r2SCAN predicts that Ac1 Ba1 P2 Pd2 (P-3m1) has a DOS at the Fermi level of 0.24 per eV per atom.
r2SCAN gives Ni6 Ta1 W1 (Pmm2) a modulus of elasticity in shear of 99.4 GPa, an elastic modulus of 264 GPa, a ν of 0.33, a volumetric mass density of 12.6 g/cm3, a bulk modulus under hydrostatic loading of 258 GPa and a universal anisotropy of 0.45.
r2SCAN predicts that Cd3 O4 Yb1 (Cmmm) has a mean atoms-in-molecules (AIM) charge on Yb of 1.80 e, a mean atoms-in-molecules (AIM) charge on Cd of 1.16 e and a mean atoms-in-molecules (AIM) charge on O of -1.32 e.
r2SCAN gives Co1 Ir1 K1 S3 (P2<sub>1</sub>/m) a minimum cobalt–sulfur bond distance d<sub>min</sub> of 2.23 angstrom, a minimum iridium–sulfur bond distance d<sub>min</sub> of 2.37 angstrom and a minimum potassium–sulfur bond distance d<sub>min</sub> of 3.16 angstrom.